Computed values

1. O vacancy in a-InGaZnO₄ (quench rate 3 K/ps): HSE (remark: a learned potential made the glass; not checked against measurements; the RPA puts such levels lower in energy; leaves out sites that trap nothing; some of its traps are shallow in r2SCAN, and may ionise in a larger cell) standard deviation of the (+2/0) charge transition level over sites 0.44 eV, spread (1σ) of the +2/0 defect transition level over sites, once any downhill hop has occurred in each charge state 0.34 eV, site-to-site standard deviation of the ε(+2/0) charge-transition level, both charge states at the same site 0.39 eV
2. F on O's site in amorphous In-Ga oxide (In:Ga = 1:2): HSE06 (relaxed in HSE06) (remark: a learned potential made the glass; not checked against measurements; some sites trap no further electrons; some of its traps are shallow in r2SCAN, and may ionise in a larger cell) standard deviation of the (+1/-1) charge transition level over sites 0.32 eV
3. an O vacancy holding two H in amorphous In-Ga-Zn oxide (In:Ga:Zn = 1:3:6): DD-PBE0 (remark: a learned potential made the glass; not checked against measurements) standard deviation of the (+2/0) charge transition level over sites 0.17 eV, spread (1σ) of the +2/0 defect transition level over sites, once any downhill hop has occurred in each charge state 0.15 eV
4. amorphous indium gallium zinc oxide (In:Ga:Zn = 3:2:1 in atomic ratio) with interstitial hydrogen: HSE (remark: a learned potential made the glass; not checked against measurements; the RPA puts such levels lower in energy) intersite standard deviation of the (+1/-1) level position (hydride centres only in the -1 state) 0.16 eV